Computed values

## In on As's site near the interface of HfO2 on In-terminated InAs(001), 1.1 Å into the InAs from interface 2, the lower cation-terminated (001) face of InAs against HfO2, at a site bonded to 4 In
HSE06 results
remark: one site in one model; one charge is only metastable; includes a wider rearrangement of the stack; not converged with the cell's size; its depth differs with its charge; this method missed its lab check
(+2/+1) charge transition level above the VBM of InAs: 0.54 eV
energy from the +2/+1 defect transition level up to the InAs CBM: -0.30 eV
+2/+1 trap level above the valence band edge of amorphous HfO2: 2.69 eV
conduction band minimum of amorphous HfO2 minus the (+2/+1) charge transition level: 2.86 eV